DFT results

Compound	System	Method	Remark	Result
amorphous 1:3:6 indium-gallium-zinc oxide	In atom (with a share of the trapped electrons; neighbours O at 2.18, 2.22, 2.28 and 2.28 Å; nearest metal Zn at 2.94 Å; 2.71 Å from the defect) at interstitial H (charge -1; as a hydroxyl; nearest metals Zn at 2.4 Å, Zn at 2.4 Å, Zn at 2.6 Å, Zn at 2.7 Å and In at 2.7 Å)	HSE06 on r2SCAN geometries	such values missed their lab check, which had only other elements; a learned potential made the glass; it may ionize in a larger cell; metals trap two of the electrons, and in HSE06 such forms are almost never as stable as charge +1	indium-115 quadrupolar coupling C_Q -241 MHz; EFG asymmetry parameter η 0.16
Zr(NEtMe)4 adsorbed on bare β-Ga2O3(010)	molecularly adsorbed at 0.49 per nm²	rev-vdW-DF2//r2SCAN+rVV10	not checked against measurements; partly dissociated, with a bond stretched by over 18%; the surface is metastable, as it has a lower form; a bond of the surface opens	adsorbate binding energy E_b (more negative = stronger binding) -4.92 eV
SiN:H (amorphous, H content 20 at.%, model Si44N62H26)	one HF molecule, at the bottleneck of one simulation cell, within a ring of 9 Si and 9 N, centered 1.58 Å from the nearest atom of the unperturbed glass, shortest contact H···N 1.40 Å	r2SCAN on r2SCAN+rVV10 geometries	not checked against measurements; the glass is a bond-switching model; for the intact gas, which may also react with the glass	bottleneck energy of the easiest permeation path through the glass, relative to the permeant in vacuum 0.04 eV; overall diffusion barrier along the optimal minimum-energy path (MEP) through the glass, referenced to the lowest-energy site 0.58 eV
CH3NCH on Si-terminated RhSi(011) in the MnP structure, indexed with b < a < c	-	rev-vdW-DF2	-	sum of net atomic Bader charges over the adsorbate -0.50 e; ΔΦ upon adsorption (1 adsorbate per 1.58 nm²) -0.58 eV; highest harmonic wavenumber of the adsorbate 3024 cm^-1
amorphous HfO2 with 6.7×10¹⁴ OH/cm²	trimethylaluminium adsorbed, in-plane cell area 1.19 nm²	transition-state theory on r2SCAN+rVV10	not checked against measurements; one patch of a glass that a learned potential made	activation energy of non-dissociative desorption at 250 °C (Arrhenius) 1.60 eV; log10 of the pre-exponential factor for molecular desorption in s⁻¹ at 250 °C 19.2; log10(k_des/s⁻¹) for molecular desorption at 150 °C 0.1; log10(k_des/s⁻¹) for molecular desorption at 250 °C 3.7; log10(k_des/s⁻¹) for molecular desorption at 350 °C 6.2; log10(k_des/s⁻¹) for molecular desorption at 450 °C 8.0
Ni/Si-terminated NiSi(111) with adsorbed CH2C(CH2)NC	-	rev-vdW-DF2	-	sum of net atomic Bader charges over the adsorbate -2.30 e; ΔΦ upon adsorption (1 adsorbate per 1.16 nm²) -0.54 eV; highest harmonic wavenumber of the adsorbate 3069 cm^-1
INT2 for Si–Ge bond cleavage in SiH(SiH3)2-GeH3 (SiGe cluster model) by aqueous OH⁻	3 further explicit waters, etchant at 1 mol/L, associative path; at this point: with the bond broken and a new group on the center	B3LYP-D4/C-PCM	-	length of the Si–Ge bond to the leaving group 3.097 Å; new Si–O bond length 1.720 Å; ∠(new ligand–central atom–leaving group) 174 degrees
gas-phase dissociation GeF4(PMe3)⁻ (in loosely held pieces) → GeF4⁻ + PMe3	-	ωB97M-V//ωB97X-D3(BJ)	not checked against measurements	ΔE_diss(0 K) 0.35 eV
indium monophosphide	complex formed by an indium vacancy and a phosphorus vacancy, charge -1, spin 1/2, about C3v symmetry, nucleus: P with 4 In at 2.56 Å, 6.32 Å from the atom with the most spin, mean of 6 alike	PBEsol on HSE06 geometries	this charge is never the stable one	atomic spin population (Voronoi partitioning) 0.007 electrons
IrF6 adsorbed on Al/Ir-terminated IrAl(110)	-	r2SCAN+rVV10//rev-vdW-DF2	the same calculation in rev-vdW-DF2 missed its lab check; the surface itself rearranges; some starts fell apart, so it may be short-lived	adsorption energy ΔE_ads (exothermic negative) -4.55 eV; formation energy referenced to solid Ir and gas-phase HF and H2 1.35 eV
beta-trisilicon tetranitride	sulfur-on-nitrogen substitution, N site, CN = 3 (Si), d_avg = 1.73 Å, M = 1 μB (q = 0), 0 μB (q = -1)	r2SCAN	one charge is never the lowest (negative U)	mass-weighted lattice relaxation ΔQ between the 0 and -1 charge states 2.16 amu^½ Å; largest shift in atomic position between the relaxed 0 and -1 charge states 0.37 Å
amorphous InGaZnO4 with 6.9 OH per nm²	Si atom (in C3H9Si; bonded to 3 C, and to O of the surface) of the adsorbed product of the step O-H* + SiMe3(NMe2) → O-SiMe3* + HNMe2, coverage 0.86 per nm²	PBEsol ΔSCF on r2SCAN+rVV10 geometries	not checked against measurements; one small patch, and a learned potential made the glass; the surface is metastable, as it has a lower form; the product may have lower forms	Si 2p3/2 BE shift relative to gas-phase TMSDMA (Si bonded to N and 3 C) -0.77 eV